Computed values

With rev-vdW-DF2, we obtain for SnTaTe4 (space group #187) a density of states N(E) averaged over approximately EF ± 0.2 eV of 0.846 states/eV per atom. With r2SCAN+rVV10, we obtain for ZnSiN2 (space group #187) (under 1.5 GPa pressure) a density of states N(E) averaged over approximately EF ± 0.2 eV of 0.374 states/eV per atom and a mean magnitude of the group velocity on the Fermi surface of 3.711 10⁵ m/s. Calculations on In3GaTe3Se (space group #71) (uniaxial strain ∥ [100]: +2.4%, transverse dimensions constant) with DFT-LDA yield a density of states N(E) averaged over approximately EF ± 0.2 eV of 0.435 states/eV per atom. With TPSS, we obtain for face-centered cubic Mo a density of states N(E) averaged over approximately EF ± 0.2 eV of 1.267 states/eV per atom and a mean magnitude of the group velocity on the Fermi surface of 5.435 10⁵ m/s. Calculations on SnSb (space group #225) (in the SnAs lattice) with r²SCAN yield a density of states N(E) averaged over approximately EF ± 0.2 eV of 0.283 states/eV per atom and a mean magnitude of the group velocity on the Fermi surface of 17.36 10⁵ m/s. With vdW-DF-C09, we obtain for SrRuO3 (space group #63) a density of states N(E) averaged over approximately EF ± 0.2 eV of 0.585 states/eV per atom and an energy relative to the Imma phase of 31.62 meV/atom. Calculations on Ti2VC3 (space group #139) with SCAN yield a density of states N(E) averaged over approximately EF ± 0.2 eV of 0.323 states/eV per atom. Calculations on Au3PTe4 (space group I-42m) (on the lattice of Cu3PTe4) with r²SCAN yield a density of states N(E) averaged over approximately EF ± 0.2 eV of 0.130 states/eV per atom.